Calculated properties

compound  space group  case  functional  calculated minimum direct energy gap [eV]
Ca3Al2Te6  R3, rhombohedral  -3% equibiaxial strain in (0001)  vdW-DF3-opt2  1.379